DFT results

With DFT-r2SCAN, we obtain for trigonal lanthanum rhodium oxide (LaRh2O6) (P-31m, trigonal) a D(E) averaged from about 0.2 eV below to about 0.2 eV above EF of 0.283 states/eV per atom, a spin polarisation near the Fermi level of -78.09 % and a largest atomic spin magnetic moment of 0.814 Bohr magnetons.

With DFT-r2SCAN, we obtain for orthorhombic copper germanium sulfide (Cu2GeS3) (Imm2, orthorhombic) ((100) in-plane biaxial strain of +3%) a maximum first-shell Ge–neighbour separation r_max of 2.365 Å and an ε⊥ (normal to the (100) plane) of -2.479 %.